Calculated properties

Crystal & Symmetry & System & Method & Result \\
\hline
epsilon-iron monosilicide & P2$_{1}$3, no. 198 & +2% biaxial strain in the (111) plane, other dimensions held & r²SCAN & strain energy 15.01 meV atom⁻¹; ⟨σ$_{∥}$⟩ (tension positive) 10.88 GPa \\
ZrVC$_{2}$ & C2/m, no. 12 & -0.8% uniaxial strain along [100] & PET-OMat-S (machine-learned potential) & strain energy 0.762 meV atom⁻¹; uniaxial stress σ (positive in tension) -2.755 GPa \\
skippenite (Bi2Se2Te) & R-3m & +1.6% uniaxial strain along [11-20], other dimensions held & GFN1-xTB (tight binding) & strain energy 1.427 meV atom⁻¹; uniaxial stress σ (positive in tension) 1.043 GPa \\
W2SeTe3 & P3m1 & -4.5% uniaxial strain along [1-100], other dimensions held & rev-vdW-DF2 & strain energy 25.37 meV atom⁻¹; uniaxial stress σ (positive in tension) -7.823 GPa \\